First-principles data

Formula	System	Theory	Remark	Result
low-cristobalite SiO₂(101) carrying 4.9 single (Q³) SiOH groups per 100 Å²	reaction O-GaMe2* + O → O-GaMe(CH2)* + OH (hydrogen abstraction by a radical; following O-H* + GaMe3 → O-GaMe2* + CH4; the grafted Ga is bonded to one O and one OH of the surface), lateral cell size 1.63 nm²	HSE06-D3(BJ)//r²SCAN+rVV10	not checked against measurements	ΔE_rxn (separated reactants → separated products) -0.04 eV; ΔE_rxn from separated reactants to products still adsorbed on the surface -0.32 eV; desorption energy of the gas-phase product 0.28 eV
W(CO)₆ on the bare ruthenium (0001) surface	coverage 0.99 per nm², reacted: split into WC5O5 (on Ru) and CO (on Ru), 1 W-C bond opened	r²SCAN+rVV10	this method missed its lab check; other products may be lower	reaction energy for chemisorption from the gas, with reaction at the surface (negative = exothermic) -4.45 eV
InGaZnO₄ with an amorphous structure	O atom (bonded to 1 In, 1 Ga and 1 Zn; 3.27 Å from the defect) at an O vacancy (charge 0; the missing O was bonded to 2 In, 1 Ga and 1 Zn; nearest metals In at 1.8 Å, Zn at 1.9 Å, Ga at 2.2 Å, In at 2.7 Å and Zn at 3.2 Å)	r2SCAN meta-GGA	such values missed their lab check; a learned potential made the glass	¹⁷O quadrupole coupling constant (C_Q) 4.21 MHz; electric field gradient asymmetry parameter 0.62
gas-phase dissociative ionization e⁻ + ZnEt(CF3) → ZnEt⁺ + CF3 + 2 e⁻	-	B2GP-PLYP-D3(BJ)//ωB97X-D3(BJ)	not checked against measurements	0 K thermochemical limit for the reaction 10.02 eV